Formula & Case & Theory & Remark & Result \\
\hline
β-Si3N4(0001) with 6.0 NH2 and 6.0 NH per nm² & reaction N-H* + SiBr4 → N-SiBr3* + HBr (first ligand exchange), 1.50 nm² cell & HSE06-D3(BJ)//r²SCAN+rVV10 with a ωB97M-V cluster correction & r2SCAN+rVV10 missed its lab check on barriers; includes a rearrangement after desorption & overall barrier (largest rise from any state to a later one, desorption included) 0.31 eV \\
α-cristobalite SiO₂(101) surface with 4.9 single silanol groups/nm² & reaction O-AlMe(OiPr)* + OH → O-AlMe(OCMe2)* + H2O (hydrogen abstraction by a radical; following O-H* + AlMe2(OiPr) → O-AlMe(OiPr)* + CH4; the grafted Al is bonded to one O and one OH of the surface), 1.63 nm² supercell & RPBE//r²SCAN+rVV10 & not checked against measurements; no saddle was found & overall barrier (largest rise from any state to a later one, desorption included) 0.36 eV \\
O diffusion into the Ni/Si-terminated NiSi(010) surface & axes b < a < c, the most weakly bound atom of an adsorbed layer of 5.2 O atoms/nm² (3 per cell), with the others left on the surface, from its most stable site on the surface to that up to 2.15 Å deep & rev-vdW-DF2 & not checked against measurements; a lower route may have been missed & overall barrier (without zero-point energy) 2.18 eV; zero-point correction to the barrier -0.03 eV; rate prefactor (300 °C) 7.3e+12 s⁻¹ \\
hydroxylated anatase TiO₂(001), OH_t density = 4.7 nm⁻² (t = terminal) & reaction O-H* + Zr(NMe2)4 → O-Zr(NMe2)3* + HNMe2 (first ligand exchange), 1.28 nm² surface cell & rev-vdW-DF2//r²SCAN+rVV10 & r2SCAN+rVV10 missed its lab check on barriers; no saddle was found; other bonds change too & overall barrier (largest rise from any state to a later one, desorption included) 0.91 eV \\
hydroxylated monoclinic ZrO₂(1̄11) with 2.3 terminal OH, 2.3 bridging OH and 2.3 H₂O per nm² & etch step *Zr + *OH + HF(g) + H2O(g) → *Zr-F + H2O(g) + H2O(g) (HF turning OH into H2O, with H2O as the proton's relay), 1.33 nm² surface cell & RPBE//r²SCAN+rVV10 & not checked against measurements; a better way to the gas may need less; no saddle was found; the barrier from the intact adsorbed state is unknown & overall barrier (largest rise from any state to a later one, desorption included) 0.71 eV \\
hydroxylated monoclinic HfO₂ (001) with a bridging OH density of 7.6 nm⁻² & reaction O-H* + O-BCl2* → (O)2BCl* + HCl (later ligand exchange; following O-H* + BCl3 → O-BCl2* + HCl; the grafted B is bonded to two O of the surface), 1.06 nm² supercell & HSE06-D3(BJ)//r²SCAN+rVV10 & r2SCAN+rVV10 missed its lab check on barriers; a lower path may exist; the path ends above the lowest product, and the step's own rise may be far lower; the products lie above the transition state; the saddle covers only part of the step & overall barrier (largest rise from any state to a later one, desorption included) 1.75 eV \\
MgF₂(110) & ligand transfer F* + SnCl4 → Cl* + SnFCl3, which hands Cl to a top Mg atom (originally bonded to 5 F), 1.58 nm² surface cell & rev-vdW-DF2//r²SCAN+rVV10 & r2SCAN+rVV10 missed its lab check on barriers; a higher saddle may lie on the way; a lower path may exist; the product has a lower form; the saddle may be that of another motion & overall barrier (largest rise from any state to a later one, desorption included) 2.46 eV \\
B diffusion away from the bulk at the Si-terminated PtSi(011) surface & cell convention b < a < c, B, 1.3 nm⁻², most stable site with depth d ≤ 2.37 Å → most stable site on the surface & r²SCAN+rVV10 on rescaled rev-vdW-DF2 geometries & not checked against measurements; a host atom moved far off its site; a lower route may have been missed; the saddle leads to a state with a displaced host atom & overall barrier (without zero-point energy) 0.79 eV \\